Compound  Space group  System  Theory  Electronic density of states near the Fermi level (within about 0.4 eV) [states/eV per atom]
PdPtSc2  P4/mmm  Lu replacing Sc (LuSc), 1 in 16  DFT-PBEsol  0.660
Al3Sc9O2  P-3m1  -  DFT-PBEsol  0.842